First-principles data

A neutral Ta vacancy defect (site 2 of 7) in Ta13 W3 (Amm2, no. 38) (32-atom cell) was studied in N12, where its DOS within ~0.4 eV of E_F equals 1.111 states/eV per atom. The (1 0 0) surface of Hf1 N2 O1 Zr1 (I4mm, no. 107) (8.0 Å film) was studied in r2SCAN, where its calculated E_g equals 2.75 eV. Cd substituting for Zn (site 2 of 3) in HgZn3Se2Te2 (R3m) (1 in 12) was studied in PBEsol (remark: doubtful: it includes the strain energy of another functional's geometry), where its substitution energy E_sub equals -0.13 eV. Within HSE06, an Au atom occupying a Cu lattice site in Al1 Cu1 Ni1 Zr1 (F-43m, no. 216) (1 in 8) (remark: doubtful: it includes the strain energy of another functional's geometry) is found to have a substitution energy E_sub of 0.04 eV. Within HSE06, the (100) surface of Sr2IrO3 (Immm) (7.3 Å film) is found to have a DOS within ~0.2 eV of E_F of 0.272 states/eV per atom. Within r2SCAN, the (11-20) surface of Eu2H3Br (P-3m1) (7.9 Å film) is found to have an electron affinity of 1.55 eV. Ag1 V2 Zr3 (P4/mmm, no. 123) was studied in HISS, where its DOS within ~0.4 eV of E_F equals 1.042 states/eV per atom. The (1 1 0) surface of Au1 Hf4 Ir1 (P4/mmm, no. 123) (4.6 Å film) was studied in r²SCAN+D3(BJ) (remark: doubtful: it includes the strain energy of another functional's geometry), where its surface energy equals 2.20 J/m2. Within PBEsol, the (1 0 0) surface of Al1 Cr1 (P4/nmm, no. 129) (11.9 Å film) is found to have a DOS within ~0.2 eV of E_F of 0.689 states/eV per atom. Within r2SCAN, Al1 In2 Pd1 Rh2 Zr3 (Amm2, no. 38) is found to have an average distance between In and its 4 nearest neighbours of 2.769 angstrom. Ni5 O8 (C2/m, no. 12) was studied in HSE12s (remark: not the ground state), where its calculated E_g equals 1.41 eV. Within rVV10, Ag2 Mg3 Rh1 (P4/mmm, no. 123) (remark: doubtful: it includes the strain energy of another functional's geometry) is found to have a ΔE_f of -0.34 eV/atom. Within r2SCAN, the (010) surface of BeZnTe2 (Cm) (8.2 Å film) is found to have an IP of 5.53 eV. Ge1 K2 Mg1 Se4 (I-42m, no. 121) was studied in PBEsol+D3(BJ) (remark: doubtful: it includes the strain energy of another functional's geometry), where its ΔE_f equals -0.95 eV/atom. Within PBEsol, Cu6 S4 Se1 Te3 V2 (Cm, no. 8) is found to have a volume per atom of 21.1 Å3/atom. A neutral Al vacancy (14-fold site) in CaNi4Al8 (C2/m) (26-atom cell, from the pure elements) was studied in LDA (remark: doubtful: it includes the strain energy of another functional's geometry), where its energy of formation equals 2.03 eV. Within PBEsol, a (101) film of Ga4 Sc1 Ta2 (about 13 Å thick (on the ordered crystal's own axes), with Al for the outermost Ga) is found to have a DOS within ~0.2 eV of E_F of 0.672 states/eV per atom. The (101) surface of Mg4GaSn (P4/mmm) (15.2 Å film) was studied in HISS, where its calculated E_g equals 0.00 eV. Within HSE06, a Ni atom occupying an As lattice site in Ag3AsO4 (silver orthoarsenate) (P-43n, no. 218) (1 in 4) is found to have a DOS within ~0.4 eV of E_F of 0.180 states/eV per atom, a spin polarization around the Fermi energy of -95.81 %, a total spin magnetic moment of the cell of 5 μB and a largest local spin magnetic moment μ_spin of 2.007 μB. The (1 0 0) surface of Ga2 La1 Pd1 Si1 (Imm2, no. 44) (12.5 Å film) was studied in TASK, where its DOS within ~0.2 eV of E_F equals 0.316 states/eV per atom. Within r2SCAN, a neutral O vacancy defect (site 1 of 3) in BaMnO3 (barium manganese trioxide) (R3m, no. 160) (30-atom cell) is found to have a total spin magnetic moment of the cell of 6 μB and a largest local spin magnetic moment μ_spin of 3.101 μB. A neutral H vacancy (site 2 of 2) in Sr2NiH5 (I4mm) (32-atom cell) was studied in r2SCAN, where its spin polarization around the Fermi energy equals 22.30 %, its total spin magnetic moment of the cell equals 2.972 μB and its largest local spin magnetic moment μ_spin equals 0.708 μB. Cd2 Hg8 S5 Se3 Te2 (C2, no. 5) was studied in PET-OMat-S (machine-learned potential), where its ΔE_f equals -0.23 eV/atom. Within HSE06, neutral interstitial N in As2 Ga7 N2 P3 (P1, no. 1) (28-atom cell) is found to have a calculated largest gap near E_F of 0.585 eV, a calculated energy of the lowest unoccupied state relative to the highest occupied state of 0.585 eV, a total spin magnetic moment of the cell of 1 μB and a largest local spin magnetic moment μ_spin of 0.306 μB.